First-principles data

ordered NaTa₀.₅Nb₀.₅O₃ [Amm2] / mBJ (remark: doubtful) / mean electron mass 4.03 electron masses